Computed values

Q: What does rev-vdW-DF2 give for Te on S's site in free-standing monolayer 1T-HfS2 (remark: not checked against measurements)?
A: The formation energy when neutral (from solid Te and α-S) is 1.29 eV.

Task: estimate the B3LYP-D4/C-PCM result for the third transition state in the aqueous cleavage of the Si-Si bond of Si(OSiH3)(SiH3)(OH)-SiH3 (a cluster model of silicon with oxygen) by water (3 further explicit waters, in pure water, associative path; at this point: H transfer).
Answer: Si-Si distance (bond to the leaving group) 4.064 Å and magnitude of the imaginary frequency 887 cm-1

Q: What does PBE0-D3(BJ)//ωB97X-D3(BJ) give for the gas-phase dissociative electron attachment e⁻ + GaMe2(SiCl3) → GaMe(SiCl3)⁻ + CH3 (remark: not checked against measurements)?
A: The thermochemical threshold energy at 0 K is 0.86 eV.

Task: estimate the PW6B95-D3(BJ)//ωB97X-D3(BJ) result for the oxidative addition of HI to Ir(acac)(CO)2 to form IrH(acac)I(CO)2 in the gas phase (acac: acetylacetonate) (remark: the same calculation in ωB97M-V missed its lab check on activation energies).
Answer: activation enthalpy at 298 K (from separated reactants, singlet path) 25.2 kJ/mol

Q: What does PBE0-D3(BJ)/SMD//B3LYP-D4 with 12 explicit outer waters give for the aqueous half-reaction [VOCl(OH)(H2O)2] + H2O + H⁺ + e⁻ ⇌ [VCl(OH)2(H2O)3] (remark: the method's mean absolute error on like measurements is 0.19 V)?
A: The standard reduction potential vs SHE is 0.34 V.

Task: estimate the PBEsol + defect scattering theory result for interstitial Y (Y_i) in yttrium monosilicide [Cmcm, #63] (remark: not checked against measurements).
Answer: residual resistivity in the dilute limit (averaged over directions) 50.1 μΩ cm per at.%

Task: estimate the transition-state theory on ωB97M-V//r²SCAN+rVV10 result for H2O adsorbed on a full inhibitor layer of (dimethylamino)trimethylsilane (bound by SiMe3(NMe2) + H* → SiC3H9* + C2H7N; 2.8 per nm²) on amorphous SiO2 surface bearing 4.1 OH groups per nm² (1.45 nm² slab cell, gas phase at 10 Pa) (remark: r2SCAN+rVV10 missed its lab check on layers' densities and losses; one patch of a glass that a learned potential made; the slab has a lower form).
Answer: log10 of the equilibrium fractional coverage by the intact molecule, ignoring reactions (250 °C) -6.4

Q: What does RPBE//r²SCAN+rVV10 give for the reaction GeCl2(g) + Cl* → GeCl3* (insertion in a surface bond) at a surface Si atom on Si(110)-Cl surface (1.25 nm² surface cell) (remark: not checked against measurements; includes the strain of a crowded layer)?
A: The activation barrier (from the adsorbed state) is 2.33 eV, the transition-state energy (relative to the separated reactants) is 2.52 eV, the reverse barrier is 1.27 eV and the overall barrier (largest rise from any state to a later one) is 2.52 eV.